Simulation summary

## Be2GeSiAs4 in I-4
r2SCAN meta-GGA results
elastic tensor component C11: 141 GPa
elastic tensor component C12: 50.3 GPa
elastic tensor component C13: 49.6 GPa
elastic tensor component C33: 143 GPa
elastic tensor component C44: 74.0 GPa
elastic tensor component C66: 74.2 GPa

## Hf4AlSn in I422
r2SCAN meta-GGA results
free-carrier plasma frequency: 3.32 eV
√⟨v_F²⟩: 3.93 ×10⁵ m/s
product of electrical resistivity ρ and carrier mean free path λ: 18.5 ×10⁻¹⁶ Ω m²
minimum plasma frequency: 2.77 eV
maximum plasma energy ħω_p: 4.22 eV
figure of merit ρλ along the optimal transport axis: 11.5 ×10⁻¹⁶ Ω m²

## Ba3Sr2In3 in Immm
r2SCAN meta-GGA results
net magnetization: 0.00 μB/atom

## Ag2In in Cmcm
r2SCAN meta-GGA results
product of resistivity and electron mean free path along the least favourable axis: 11.3 ×10⁻¹⁶ Ω m²

## Rb2(C6HO4Cl2)2(C6H2O4Cl2)·6H2O in P-1
HSE06 hybrid DFT results
calculated bandgap energy: 2.03 eV

## C12H9ClN2O4S in Cc
r2SCAN+rVV10 shifted to the HSE06 gap results
real part of the refractive index at 589 nm with the electric field 45° off the a axis: 1.61
index of refraction along b at a wavelength of 589 nm: 2.01
index of refraction at 589 nm for light polarized 38° from the c-axis: 2.02

## K2ZrS3 in Cmcm
r2SCAN+rVV10 results
mean Bader charge on potassium atoms: 0.83 e
mean Bader charge on zirconium atoms: 2.10 e
mean Bader charge on sulfur atoms: -1.26 e

## Rb3NpF7 in Cm
r2SCAN+U results
net magnetization: 0.27 μB/atom